{"formula": "amorphous InGaZnO4 of low density (5.53 g/cm³)", "case": "Zn atom (bonded to 4 O; 2.45 Å from the defect) at an O vacancy holding one H (charge +1; as H on metal; the missing O was bonded to 3 Ga and 1 Zn; nearest metals Ga at 2.1 Å, Zn at 2.2 Å, Ga at 2.4 Å, Ga at 2.5 Å and Ga at 3.1 Å)", "xc": "r2SCAN", "remark": "not checked against measurements; a learned potential made the glass; the structure isn't a minimum in HSE06; without the cell's charged background, about 0.2 eV higher per unit of positive charge; with the core hole its sign may differ", "initial-state Zn 1s binding-energy shift (relative to its element's mean in the defect-free film) [eV]": 0.01, "initial-state Zn 1s binding-energy shift (relative to the same atom without the defect) [eV]": 0.13}
{"formula": "amorphous In-Zn mixed oxide with a molar In-to-Zn ratio of 2:1", "case": "Zn atom (bonded to 4 O; 3.75 Å from the defect) at an O vacancy holding one H (charge +1; as H on metal; the missing O was bonded to 3 In; nearest metals In at 1.8 Å, In at 2.1 Å, In at 3.5 Å, In at 3.6 Å and In at 3.6 Å)", "xc": "r2SCAN", "remark": "not checked against measurements; a learned potential made the glass; includes a lasting rearrangement of the glass; without the cell's charged background, about 0.2 eV higher per unit of positive charge; with the core hole its sign may differ", "initial-state Zn 1s binding-energy shift (relative to its element's mean in the defect-free film) [eV]": -0.18, "initial-state Zn 1s binding-energy shift (relative to the same atom without the defect) [eV]": -0.11}
{"formula": "amorphous InGaZnO_x (In/Ga/Zn molar ratio 1/1/4)", "case": "Zn atom (bonded to 3 O; 3.74 Å from the defect) at an O vacancy (charge 0; the missing O was bonded to 1 In, 1 Ga and 1 Zn; nearest metals In at 1.1 Å, Zn at 1.8 Å, Ga at 2.9 Å, Zn at 3.1 Å and Zn at 3.3 Å)", "xc": "r2SCAN", "remark": "not checked against measurements; a learned potential made the glass; with the core hole its sign may differ", "initial-state Zn 1s binding-energy shift (relative to its element's mean in the defect-free film) [eV]": 0.88, "initial-state Zn 1s binding-energy shift (relative to the same atom without the defect) [eV]": 0.03}
{"formula": "amorphous In-Ga-Zn oxide (In:Ga:Zn = 5:1:3)", "case": "Zn atom (bonded to 4 O; 3.83 Å from the defect) at an O vacancy (charge +2; the missing O was bonded to 3 In and 1 Zn; nearest metals In at 2.3 Å, In at 2.3 Å, Zn at 2.6 Å, In at 2.6 Å and In at 3.7 Å)", "xc": "r2SCAN", "remark": "not checked against measurements; a learned potential made the glass; without the cell's charged background, about 0.2 eV higher per unit of positive charge; with the core hole its sign may differ", "initial-state Zn 1s binding-energy shift (relative to its element's mean in the defect-free film) [eV]": 0.37, "initial-state Zn 1s binding-energy shift (relative to the same atom without the defect) [eV]": 0.27}
{"formula": "amorphous In-Zn mixed oxide with a molar In-to-Zn ratio of 1:3", "case": "Zn atom (bonded to 4 O; 3.41 Å from the defect) at an O vacancy holding one H (charge +1; as H on metal; the missing O was bonded to 2 In and 2 Zn; nearest metals In at 2.1 Å, Zn at 2.2 Å, In at 2.5 Å, Zn at 2.7 Å and Zn at 2.7 Å)", "xc": "r2SCAN", "remark": "not checked against measurements; a learned potential made the glass; without the cell's charged background, about 0.2 eV higher per unit of positive charge; with the core hole its sign may differ", "initial-state Zn 1s binding-energy shift (relative to its element's mean in the defect-free film) [eV]": 0.14, "initial-state Zn 1s binding-energy shift (relative to the same atom without the defect) [eV]": 0.05}
{"formula": "amorphous In-Ga-Zn oxide (In:Ga:Zn = 1:1:2)", "case": "Zn atom (with a share of the trapped electrons; neighbours O at 1.94, 2.02 and 2.17 Å; nearest metal In at 2.63 Å; 2.33 Å from the defect) at interstitial H (charge -1; as a hydroxyl; nearest metals Zn at 2.3 Å, Zn at 2.4 Å, In at 2.5 Å, Zn at 2.8 Å and Zn at 3.1 Å)", "xc": "r2SCAN", "remark": "not checked against measurements; a learned potential made the glass; metals trap two of the electrons, and in HSE06 such forms are almost never as stable as charge +1; without the cell's charged background, about 0.2 eV higher per unit of positive charge; with the core hole its sign may differ", "initial-state Zn 1s binding-energy shift (relative to its element's mean in the defect-free film) [eV]": 0.65, "initial-state Zn 1s binding-energy shift (relative to the same atom without the defect) [eV]": 0.64}